First-principles data

compound & system & method & remark & isotropic part of the ²⁹Si hyperfine tensor [MHz] & anisotropic ²⁹Si hyperfine constant b (A∥ = a + 2b) [MHz] \\
\hline
silicon & V_{Si}–V_{Si}, charge +1, spin 1/2, about C2h symmetry, nucleus: Si with 3 Si at 2.36 to 2.44 Å, 3.7 Å from the atom with the most spin, mean of 4 alike & PBEsol on HSE06 geometries & the ground state is unsure; not the lowest state that a search found; the isotropic part lacks core polarization & -26.4 & 0.71 \\